First-principles data

| compound | symmetry | functional | lowest zone-center optical phonon frequency (negative if imaginary) [cm-1] | mean high-frequency relative permittivity | zero-frequency electronic refractive index (directional average) |
|---|---|---|---|---|---|
| LaBiO2Se | P21/m | GGA-PBEsol | 65.54 | 7.405 | 2.721 |